Computed values

Q: What does PET-OMat-S (machine-learned potential) give for neutral Va_S (site 2 of 2) in Mo4S2Se3Te3 [P3m1, trigonal] (36-atom supercell, elemental reference states) (remark: doubtful: it includes the strain energy of another functional's geometry)?
A: The E_form is 3.0 eV.

Q: What does MACE-MPA-0 (machine-learned potential) give for the CoCu(11-20) surface [P-6m2, hexagonal] (6.2 Å thick)?
A: The specific surface energy is 1.8 J/m2.

Q: What does vdW-DF-cx give for a sheet of La2TeI2 [R-3m] (1 layer)?
A: The energy of cleavage is 0.3 J/m2.

Task: estimate the PET-OMat-S (machine-learned potential) result for the HfVO4(100) surface [Cmmm, orthorhombic] (9.8 Å thick).
Answer: specific surface energy 1.0 J/m2

Task: estimate the PBE+D3 result for neutral Va_Sn in BaCdSnH2 [P3m1, trigonal] (40-atom supercell, elemental reference states) (remark: doubtful: it includes the strain energy of another functional's geometry).
Answer: E_form 2.1 eV

Measurements on SiO2 (amorphous) find a mean surface energy of 0.259 J/m² (296 K, heat of solution).
Task: estimate the Vashishta (force field) result for the α-cristobalite silicon(IV) oxide(001) surface [P41212, tetragonal] (7.1 Å thick).
Answer: specific surface energy 0.3 J/m2

Task: estimate the PET-MAD-S 1.6 (machine-learned potential) result for neutral Nb_Ti in ZrTiNbN3 [I4mm, tetragonal] (30-atom supercell at -1% equibiaxial strain parallel to (001), pure elements as reservoirs).
Answer: E_form 1.4 eV

Q: What does rev-vdW-DF2 give for Nb2WMo3S6Se6 [P-62m]?
A: The D_calc is 6.250 g/cc, the mean distance to the closest neighbouring atom is 2.486 Å, the lattice constant a is 5.698 Å, the c-axis length is 12.51 Å, the mean interatomic distance between tungsten and its 6 nearest neighbouring atoms is 2.426 Å and the mean interatomic distance between niobium and its 6 nearest neighbouring atoms is 2.472 Å.

Task: estimate the LDA result for neutral Va_Sc in scandium sesquitelluride [R-3m, rhombohedral] (35-atom host supercell) (remark: doubtful: the moment doesn't fit the electron count, so bands are partly filled on this k-mesh).
Answer: net spin magnetisation per cell 0.653 Bohr magnetons and max. atomic spin moment m_s 0.156 Bohr magnetons

Task: estimate the PBE result for ordered Sn0.25Ge0.75 [P-4m2, tetragonal].
Answer: DOS within ~0.4 eV of E_F 0.089 states/eV per atom and mixing energy relative to Ge and Sn in the Fd-3m structure 41.14 meV atom⁻¹

Q: What does LDA give for the (11-20) surface of Cd2SSe [P3m1] (8.4 Å film)?
A: The ionization energy is 6.1 eV.

Q: What does PBEsol give for ScInGaN3 [Imm2] (under -2.4% of biaxial strain in the (001) plane ({001} on the underlying tetragonal axes))?
A: The lattice constant a is 3.296 Å, the b-axis length is 3.307 Å and the c-axis length is 14.73 Å.